Computed values

According to transition-state theory on HSE06-D3(BJ)//r²SCAN+rVV10, the etch step (*O)2Si(OH)2 + HF(g) + NH3(g) → (*O)SiF(OH)2 + *OH + NH3(g) (HF breaking the Si-O back bond, with NH3 as the proton's relay) on α-quartz SiO2(0001) with 9.7 geminal OH groups per nm² (cell area 1.44 nm²) (remark: r2SCAN+rVV10 missed its lab check on barriers; a lower path may exist; the products lie above the transition state) has a common logarithm of the elementary-step rate constant in s⁻¹ at 25 °C, referenced to the adsorbed state of -16.2, a common logarithm of the elementary-step rate constant in s⁻¹ at 250 °C, referenced to the adsorbed state of -3.8 and a common logarithm of the elementary-step rate constant in s⁻¹ at 600 °C, referenced to the adsorbed state of 2.8. At the transition-state theory on HSE06-D3(BJ)//r²SCAN+rVV10 level, the etch step (*N)2SiF2 + HF(g) + NH3(g) → (*N)SiF3 + *NH + NH3(g) (HF breaking the Si-N back bond, with NH3 as the proton's relay; once the site has reacted with 1 HF; the site also has a dative bond to *NH2) on (0001) surface of β-Si3N4 terminated by OH (6.0 nm⁻²) and NH (6.0 nm⁻²) (in-plane cell area of 1.50 nm²) (remark: r2SCAN+rVV10 missed its lab check on barriers; a higher saddle may lie on the way; a lower path may exist; a proton is already shared or passed in the adsorbed state; the saddle covers only a later part of the step; the surface is metastable, as it has a lower form) shows a decadic logarithm of the barrier-crossing rate constant in s⁻¹ from the adsorbed state at 25 °C of -17.8. At the transition-state theory on rev-vdW-DF2//r²SCAN+rVV10 level, the reaction O-BCl2* + H2O → O-BCl(OH)* + HCl (co-reactant's ligand exchange; following O-H* + BCl3 → O-BCl2* + HCl; the grafted B is bonded to one O of the surface) on hydroxylated Al2O3(0001) of the α phase, with 15.3 bridging OH groups per nm² (simulation cell of area 1.37 nm²) (remark: r2SCAN+rVV10 missed its lab check on barriers; a lower path may exist) shows a decadic logarithm of the unimolecular rate constant (s⁻¹) for reaction of the adsorbed complex at 300 °C of 7.8 and a decadic logarithm of the unimolecular rate constant (s⁻¹) for reaction of the adsorbed complex at 400 °C of 8.3. According to transition-state theory on HSE06-D3(BJ)//r²SCAN+rVV10, the reaction O-H* + AlMe2(OiPr) → O-AlMe(OiPr)* + CH4 (first ligand exchange) on Ge(100)-(2×1) with each dimer carrying OH on one atom and H on the other, OH always on the same side of the row (surface supercell of 1.28 nm²) (remark: r2SCAN+rVV10 missed its lab check on barriers) has a log k (base 10, s⁻¹) referenced to the adsorbed state, T = 100 °C of 1.7, a log k (base 10, s⁻¹) referenced to the adsorbed state, T = 200 °C of 4.2, a log k (base 10, s⁻¹) referenced to the adsorbed state, T = 300 °C of 5.8 and a log k (base 10, s⁻¹) referenced to the adsorbed state, T = 400 °C of 6.9. According to transition-state theory on r²SCAN+rVV10, the reaction O-H* + InMe3 → O-InMe2* + CH4 (first ligand exchange) on Si(111), with one OH on each top Si atom (simulation cell of area 1.15 nm²) (remark: this method missed its lab check on barriers) has a decadic logarithm of the unimolecular rate constant (s⁻¹) for reaction of the adsorbed complex at 300 °C of 7.9 and a decadic logarithm of the unimolecular rate constant (s⁻¹) for reaction of the adsorbed complex at 400 °C of 8.6. According to transition-state theory on ωB97M-V//r²SCAN+rVV10, the reaction MoO2Cl2 → MoO2Cl* + Cl* (dissociative adsorption) on anatase-TiO2 (101) surface without adsorbates (surface supercell of 1.16 nm²) (remark: r2SCAN+rVV10 missed its lab check on barriers; a lower path may exist) has a log k (base 10, s⁻¹) referenced to the adsorbed state, T = 100 °C of 10.3, a log k (base 10, s⁻¹) referenced to the adsorbed state, T = 200 °C of 10.8, a log k (base 10, s⁻¹) referenced to the adsorbed state, T = 300 °C of 11.1 and a log k (base 10, s⁻¹) referenced to the adsorbed state, T = 400 °C of 11.3.